{"compound": "β-Si3N4(0001) with 6.0 OH and 6.0 NH per nm², after replacing 0.7 OH per nm² by Cl", "system": "reaction OH(surface) + 1/2 Cl2(g) → Cl(surface) + 1/2 O2(g) + 1/2 H2(g), 1.50 nm² cell", "method": "r2SCAN+rVV10", "remark": "not checked against measurements; the starting surface has a lower form", "average reaction energy from zero to this coverage [eV]": 1.84}
{"compound": "initially clean α-Al₂O₃(0001) surface after adsorption of 7.3 HBr molecules per nm²", "system": "reaction HBr(g) → HBr(surface, split or whole), 1.37 nm² surface cell", "method": "rev-vdW-DF2//r2SCAN+rVV10", "remark": "not checked against measurements; a rebuilt layer, which a real surface needn't reach", "average reaction energy from zero to this coverage [eV]": -1.40, "average ΔE of reaction over the coverage range from 5.1 per nm² to the present coverage [eV]": -0.16}
{"compound": "hydroxylated h-La₂O₃(0001) (rearranged, surface OH) after OH → Cl substitution at 10.0 nm⁻²", "system": "reaction OH(surface) + 1/2 Cl2(g) → Cl(surface) + 1/2 O2(g) + 1/2 H2(g), 1.20 nm² surface cell", "method": "r2SCAN+rVV10", "remark": "not checked against measurements; a rebuilt layer, which a real surface needn't reach", "average reaction energy from zero to this coverage [eV]": 0.82}
{"compound": "initially bare Ir(111), after adsorbing 3.9 H per nm²", "system": "reaction 1/2 H2(g) → H(surface), 0.76 nm² cell", "method": "rev-vdW-DF2//r2SCAN+rVV10", "remark": "r2SCAN+rVV10 missed its lab check", "average reaction energy from zero to this coverage [eV]": -0.51, "average ΔE of reaction over the coverage range from 1.3 per nm² to the present coverage [eV]": -0.52}
{"compound": "initially bare AlN(10-10), after replacing 4.3 N per nm² by 3 F each", "system": "reaction N(surface) + 3/2 F2(g) → 3 F(surface) + 1/2 N2(g), 0.93 nm² cell", "method": "rev-vdW-DF2//r2SCAN+rVV10", "remark": "not checked against measurements; a rebuilt layer, which a real surface needn't reach", "average reaction energy from zero to this coverage [eV]": -12.51}
{"compound": "Br/Pt(111) with 5.0 Br atoms nm⁻² adsorbed on the originally clean surface", "system": "reaction HBr(g) → Br(surface) + 1/2 H2(g), 0.80 nm² surface cell", "method": "RPBE//r2SCAN+rVV10", "remark": "r2SCAN+rVV10 missed its lab check; r2SCAN+rVV10's magnetism here may be an artefact", "average reaction energy from zero to this coverage [eV]": -0.36}
{"compound": "S/Al(110) with 4.4 S atoms nm⁻² adsorbed on the originally clean surface", "system": "reaction 1/2 S2(g) → S(surface), 0.90 nm² surface cell", "method": "r2SCAN+rVV10", "remark": "this method missed its lab check; a rebuilt layer, which a real surface needn't reach", "average reaction energy from zero to this coverage [eV]": -2.69, "average ΔE of reaction over the coverage range from 2.2 per nm² to the present coverage [eV]": -2.77}
{"compound": "initially bare InP(110), after adsorbing 12.2 F per nm²", "system": "reaction 1/2 F2(g) → F(surface), 1.47 nm² cell", "method": "RPBE//r2SCAN+rVV10", "remark": "r2SCAN+rVV10 missed its lab check on metals; a rebuilt layer, which a real surface needn't reach", "average reaction energy from zero to this coverage [eV]": -3.01, "average ΔE of reaction over the coverage range from 10.9 per nm² to the present coverage [eV]": -3.07}